Calculated properties

formula  functional  remark  result
fcc Au(111)/rhombohedral KBrO₃(11-20) junction  r2SCAN+rVV10  -  shortest interfacial contact distance 2.58 Å; interface dipole potential step ΔV 0.621 eV
monolayer HfSe₃ stacked on monolayer WSeTe  r2SCAN+rVV10 with HSE06 band edges  unreliable, as it has next to no gap  conduction band lineup (HfSe₃ measured from WSeTe) -1.37 eV